Q: What does HSE06 on r2SCAN geometries give for an O atom (bonded to 3 In and 1 Zn at 2.06 to 2.29 Å) in amorphous 4:2:3 indium-gallium-zinc oxide (quenched, defect-free, sample ID 5) (remark: such values missed their lab check; a learned potential made the glass; the sign means little, as η is near 1)?
A: The C_Q (e²qQ/h) of ¹⁷O is -2.45 MHz.

Q: What does PBEsol give for lithium and niobium co-doped GaN, rocksalt phase, at 12.5% and 12.5% of the cation sites, respectively (zero stress, one Ga$_{36}$Li$_6$Nb$_6$N$_{48}$ special quasirandom structure (SQS)) (remark: not checked against measurements)?
A: The unit-cell parameter a is 4.262 Å.

Q: What does transition-state theory on ωB97M-V//r2SCAN+rVV10 give for the reaction N-H* + PCl3 → N-PCl2* + HCl on amorphous Si$_2$N$_2$O with surface coverages of 1.7 nm⁻² for NH$_2$, 3.4 nm⁻² for OH and 3.4 nm⁻² for NH (at a gas pressure of 10 Pa, in a 1.18 nm² simulation cell) (remark: r2SCAN+rVV10 missed its lab check on sticking probabilities; its edge-sharing tetrahedra may be unusually reactive; one patch of a glass that a learned potential made; the adsorbed by-product has given its proton to another atom; the saddle covers only part of the step; the slab has a lower form)?
A: The log10 of the backward rate constant (s⁻¹) at 250 °C is -1.6.

Task: estimate the r²SCAN result for a lutetium atom occupying a hafnium lattice site (LuHf) in ferroelectric orthorhombic HfO$_2$ (most favourable atomic arrangement for each defect charge) (remark: not checked against measurements).
Answer: relaxation volume in charge state -1 with the Fermi level at the valence band maximum 5.2 Å3, relaxation volume of the defect with charge -1, electron chemical potential at the CBM 3.5 Å3, biaxial strain coefficient of the formation energy ((001) plane, tensile strain positive) in charge state -1, Fermi energy at the valence-band maximum -91 meV/% and first derivative of the defect formation energy with respect to tensile strain, [100] uniaxial stress, q = -1, Fermi level pinned at the top of the valence band -6 meV/%

Task: estimate the r2SCAN+rVV10 result for an individual H$_2$ molecule on an unsupported graphene monolayer containing a single-ring six-vacancy cluster with 6 N_C substitutions on its rim (at the top of the permeation barrier) (remark: the molecule can also react with the sheet).
Answer: aperture expansion (mean in-plane nearest-neighbor displacement away from the guest) 0.01 Å, max. atomic displacement (sheet) 0.01 Å, distortion energy of the sheet 0.00 eV and net magnetic moment 0.00 μ_B

Q: What does PBEsol give for migration of the Fe$_\text{La}$–V$_\text{La}$ pair in A-La$_2$O$_3$ (path: the lowest for long-range travel within one plane, charge -3) (remark: a rival form or path lies close; the supercell may bias an open shell's anisotropy; not checked against measurements)?
A: The lowest principal value of the migration dipole tensor, P$_{saddle}$ − ⟨P$_{ground}$⟩ with the ground state averaged over its orientations (positive when it dilates the lattice) is -3.6 eV, the intermediate principal value of the saddle-point elastic dipole tensor relative to the orientation-averaged ground state (positive = expansive) is 1.8 eV and the max. principal value of the migration dipole tensor, transition state minus orientational average of the ground state (> 0 for expansion) is 10.6 eV.

Q: What does CCSD(T)//ωB97X-D3(BJ) give for gaseous SeHCl (name: chlorohydridoselenium) (remark: not checked against measurements)?
A: The vertical IE is 9.56 eV, the first adiabatic ionization energy is 9.50 eV, the EA_vert is 0.32 eV and the VDE of the anion is 2.87 eV.

Q: What does r2SCAN+rVV10 give for Y substituting for Hf paired with an O vacancy at the 180° domain wall on (100) in polar orthorhombic (Pca2₁) Hf$_{0.5}$Zr$_{0.5}$O$_2$ (cation-ordered with planes alternating along c, tetragonal motif reversed, polar layers in registry, wall area per complex 51 Å², charge state +1, constituents at (0, 0, 0) and (-0.25, -0.25, 0.25) in the nonpolar reference structure, 3-fold site on the O sublattice) (remark: not checked against measurements; the wall doesn't stay at some places; the wall slides freely from some places; the wall is held partway through a step, so it depends on the defects' spacing; uncorrected for its images' field, which can attract the wall)?
A: The binding energy between defect and domain wall, E$_b$ > 0 for attraction is 1.080 eV.

Task: estimate the r2SCAN+rVV10 result for the band of the O-H stretch of OH bonded to three Zn (one mode per cell) at the reacting site after the step O-H* + MoO2Cl2 → O-MoO2Cl* + HCl on hydroxylated wurtzite ZnO(0001), with 5.6 bridging OH per nm² (1.1 nm² cell) (remark: the slab has an unscreened polarization field; the product may have lower forms).
Answer: avg. bond length (stretching bonds) 0.963 Å and axial component of the bond's Cartesian interatomic force constant 49.5 eV/Å²

Task: estimate the DD-PBE0 result for H_i in a-In$_2$O$_3$ (sample #2, 180 atoms) (remark: a learned potential made the glass; the activation energy is too high, to judge by measurements).
Answer: migration energy for long-range transport measured from the global-minimum site, charge state +1 1.37 eV

Task: estimate the PBEsol ΔSCF on HSE06 geometries result for a Zr atom (bonded to 6 O at 2.04 to 2.36 Å; 2.1 Å from the defect's centre; 6.3 Å into the orthorhombic Hf0.5Zr0.5O2 from the interface) at an O vacancy (charge 0; 5.7 Å into the orthorhombic Hf0.5Zr0.5O2 from the interface) in a stack of orthorhombic Hf0.5Zr0.5O2(100) on amorphous SiO2 (remark: atoms' shifts narrowly missed their lab check; one small model of the interface; the alloy is an ordered stand-in).
Answer: core-level Zr 3d binding-energy shift (relative to the mean line inside the orthorhombic Hf0.5Zr0.5O2 without the defect) -0.76 eV, initial-state part of the Zr 3d shift (relative to the mean line inside the orthorhombic Hf0.5Zr0.5O2 without the defect) -0.19 eV and final-state (screening) component of the Zr 3d binding-energy shift with respect to the mean peak position inside the orthorhombic Hf$_{0.5}$Zr$_{0.5}$O$_2$ without the defect -0.57 eV

Q: What does PBEsol give for a single Ru adatom on TiN(111), with a full layer of F in the places of the next N (including any reaction with the surface) (remark: the same calculation in r2SCAN+rVV10 missed its lab check; it reacts with the surface, and a lower structure may well be missing; an idealized termination)?
A: The binding energy relative to the free atom (positive = bound) is 3.42 eV.

Q: What does harmonic transition-state theory on RPBE//rev-vdW-DF2 give for the surface step CH$_2$C(CH)C(CH$_2$)CH$_2$(ads) → CH$_2$C(CH$_2$)C(CH)CH(ads) + H(ads) on CsCl-structured RuSi(110) with mixed Ru/Si termination (remark: the surface itself rearranges)?
A: The log₁₀(k_−1/s⁻¹), reverse step, per site with θ = 1 for each reacting adsorbate, T = 300 °C is 5.4.

Q: What does rev-vdW-DF2 give for the reaction Al(CH3CH(CH2)CH3)3F* → Al(CH3CH(CH2)CH3)3* + F* on Al-terminated Al3Ta(110) (remark: this method missed its lab check)?
A: The activation energy (E$_a$) relative to the adsorbed reactant state is 0.99 eV.

Task: estimate the transition-state theory on r2SCAN+rVV10 result for the etch step F2(g) → F (on a further Si and a further Si) + F (on a further Si), with the surface's Si-Si parted (the first reaction of F2 near the Si-Si back bond of (*Si)SiF3; once the site has reacted with 2 F2; Ge in place of one of the site's Si neighbours) on Si(100)-(2×1):F with one F on each dimer atom (1.18 nm² supercell) (remark: this method missed its lab check on barriers; another bond may react more easily; the saddle may be that of another motion).
Answer: log10 of the rate per vacant site in s⁻¹ for barrier crossing from the gas phase, 1 Torr and 25 °C 4.6, log10 of the rate per vacant site in s⁻¹ for barrier crossing from the gas phase, 1 Torr and 250 °C 4.0 and log10 of the rate per vacant site in s⁻¹ for barrier crossing from the gas phase, 1 Torr and 600 °C 3.8

Task: estimate the binary-encounter-Bethe (BEB) theory on Hartree-Fock orbitals with an ωB97M-V threshold result for gaseous CH2F2 (name: difluoromethane) (remark: not checked against measurements; its ionization threshold is unsure).
Answer: total cross section for ionization by electron impact at 200 eV 3.88 Å², total cross section for ionization by electron impact at 500 eV 2.55 Å² and total cross section for ionization by electron impact at 1000 eV 1.62 Å²

Q: What does HSE06-D3(BJ)//r2SCAN+rVV10 give for the reaction O-H* + RuCpEt(CO)2 → O-Ru(C5H5)(CO)2* + C2H6 (RuCpEt(CO)2 = dicarbonyl(cyclopentadienyl)(ethyl)ruthenium) on OH-covered Cu$_2$O(100) (5.6 bridging OH per nm²), a model for native Cu oxide (surface cell area 1.43 nm²) (remark: r2SCAN+rVV10 missed its lab check on barriers)?
A: The activation barrier relative to the adsorbed state is 2.11 eV and the saddle-point energy relative to the isolated reactants is 1.18 eV.

Q: What does HSE06 on r2SCAN geometries give for the stacking fault (5,2) on (0001) in SiC [P63mc] (4H polytype, Zhdanov numbers counted towards the Si face)?
A: The −eΔφ across the fault, going toward the cation face (φ = electrostatic potential) is -0.195 eV.

Q: What does r2SCAN+rVV10 give for a neutral S atom on C's site in (000$\bar{1}$)-oriented 4H-SiC with its surface capped by H atoms (cell area 0.98 nm²) (remark: a state is metallic, and so sensitive to the k-mesh)?
A: The change in the cell's outward dipole (with S in the top atomic layer, without that site's H, from the slab with S in the fifth atomic layer) is 0.21 e Å.

Task: estimate the rev-vdW-DF2 result for CH$_3$CH$_2$CH$_2$CH$_2$ on Co/Si-terminated CoSi(100) (remark: this method missed its lab check).
Answer: ΔE$_f$ [CH$_4$(g)/H$_2$(g) reference] 1.69 eV

Task: estimate the optB88-vdW//rev-vdW-DF2 result for δ-Ni$_2$Si(100) (axes b < a < c), Ni-terminated: cyclo[C(CH$_2$CH$_3$)(SiI$_2$)CHCHCHCH]* → cyclo[C(CH$_2$CH$_3$)(SiI)CHCHCHCH]* + I* (remark: the same calculation in rev-vdW-DF2 missed its lab check).
Answer: activation energy (E$_a$) relative to the adsorbed reactant state 0.17 eV

Q: What does LAK on r2SCAN geometries give for Si (Fd-3m) with In on 1.56% of the Si sites (7.7×10²⁰ cm⁻³) (periodic array of neutral dopants, at the undoped r2SCAN lattice, no spin-orbit coupling) (remark: not checked against measurements)?
A: The Fermi level depth below the valence band maximum (undoped host, rigid-band approximation, same hole concentration) is 0.254 eV and the density of states at the Fermi energy for a rigid-band model of the pristine host with equal hole density is 4.8e+21 per eV per cm³.

Task: estimate the r2SCAN ΔSCF result for an O atom (of a hydroxyl; neighbours Ga at 1.96 Å (which has 5 O), Ga at 1.99 Å (5 O); H at 0.982 Å; 0.98 Å from the defect) at interstitial H (charge -1; as a hydroxyl; nearest metals Ga at 2.6 Å, Zn at 2.6 Å, Ga at 2.7 Å, Zn at 2.7 Å and In at 3.0 Å) in amorphous InGaZnO4 (cooled at 270 K/ps) (remark: a learned potential made the glass; it may ionize in a larger cell; metals trap two of the electrons, and in HSE06 such forms are almost never as stable as charge +1; includes a lasting rearrangement of the glass; without the cell's charged background, about 0.2 eV higher per unit of positive charge).
Answer: O 1s core-level shift (CLS) from the mean O binding energy in the pristine film 0.93 eV

Task: estimate the rev-vdW-DF2 on r2SCAN+rVV10 geometries result for one Pb atom on suspended graphene with a tetravacancy of one C and its three nearest neighbours, mono-H-terminated at all 6 rim atoms (remark: not checked against measurements).
Answer: through-plane migration barrier across the sheet from the landing site 1.57 eV